Computed values

PET-MAD-S 1.6 (machine-learned potential) predicts that Al$_{3}$Ni$_{2}$ (space group Immm) ((100) plane strained biaxially by +2%) (remark: without LO-TO splitting) has a highest zone-center phonon of 344 cm⁻¹.